First-principles data

| formula | space group | system | method | volume [Å³/atom] |
|---|---|---|---|---|
| MnFeGe | P63/mmc | at 3 GPa | DFT (PBEsol) | 12 |